Simulation summary

Within r²SCAN+rVV10, PbPoO3 in R3c is found to have an E_form of -1.17 eV atom⁻¹.
The (001) facet of Sn2GeSi in I-42d was studied in r²SCAN, where its surface energy γ equals 0.91 J m-2.
Within r²SCAN, Hf4NbN5 in I4/m is found to have a ρ of 12.72 g/cm^3, an energy relative to competing phases of 47 meV atom⁻¹, a cohesion energy of 7.34 eV atom⁻¹ and a total density of states (TDOS) at E_F of 0.22 per eV per atom.
SrLaCeN3 in P3m1 was studied in r²SCAN, where its ρ equals 6.39 g/cm^3, its energy relative to competing phases equals 13 meV atom⁻¹ and its cohesion energy equals 5.44 eV atom⁻¹.
Within r²SCAN, Be4As2Te in I-4m2 is found to have an E_form of -0.23 eV atom⁻¹.
Within r²SCAN, KNaLiAs in P63mc is found to have an E_form of -0.58 eV atom⁻¹.
Ca5Tm10H4O10F16 in P-3m1 was studied in r²SCAN, where its G equals 57 GPa and its E equals 145 GPa.
Within r²SCAN+rVV10, Li3Ta3W2Fe5Ge5 in C2 is found to have a magnetic moment of 0.00 μ_B/atom.